Simulation summary

Crystal; Space group; Case; Theory; Remark; Result; measured
PbSm2ZrO7; #115; (101) face; DFT (r2SCAN); may be polar; surface energy 1.10 J/m²; -
NaZr2N3; #139; -; DFT (r2SCAN); -; "density 4.46 g/cm³; cohesive energy 5.98 eV/atom"; -
LaBiW2O9; #15; -; hybrid DFT (HSE06); -; "calculated least direct gap 5.23 eV; calculated band gap with spin-orbit coupling 4.82 eV"; -
Pt3Cd7; #44; neutral vacant platinum site (VPt), platinum-rich environment; DFT (r2SCAN); -; defect formation energy 0.11 eV; -
Zr9SiTe15; #156; -; DFT (r2SCAN); -; energy of formation -0.96 eV per atom; -
platinum(II) sulfide; #131; -; r2SCAN+rVV10; -; calculated band gap 0.80 eV; optical gap 0.8 eV (298 K)
barium iron tantalate; #225; ion: H, by: interstitial, directions: 3; HSE06 (on a learned potential's structures, which DFT didn't relax again where its forces were small, with any size correction from that potential's own relaxations, and in HSE06's lattice); -; migration barrier for interstitial H in all three directions, by HSE06 0.67 eV; -
SmLuO2I2; #99; -; DFT (r2SCAN); -; "shear modulus 19 GPa; Young's modulus 46 GPa"; -